{"compound": "unsupported (001) nanosheet comprising 6 cationic layers of m-ZrO₂ (P21/c)", "system": "2×1 cell, bare, doped with 2 La for Zr and 1 O vacancy per 54 Å² cell, dopants in the middle layers", "method": "one-shot HSE06 on r²SCAN+rVV10 orbitals and geometries", "remark": "not checked against measurements; the doped film is only metastable", "solution energy E_sol of La from hexagonal La₂O₃, with release of monoclinic ZrO₂ [eV per La]": 0.380}
{"compound": "unsupported (1̄11) nanosheet comprising 6 cationic layers of m-Hf₀.₅Zr₀.₅O₂ (P21/c)", "system": "Hf and Zr in alternate planes, 2×1 cell, bare, doped with 2 La for Hf and 1 O vacancy per 88 Å² cell, dopants in the second cation layer", "method": "PBEsol on r²SCAN+rVV10 geometries", "remark": "not checked against measurements", "solution energy E_sol of La from hexagonal La₂O₃, with release of monoclinic HfO₂ [eV per La]": 0.822, "E_vac offset change vs. undoped film (dopant-side face − far face) [eV]": -0.15}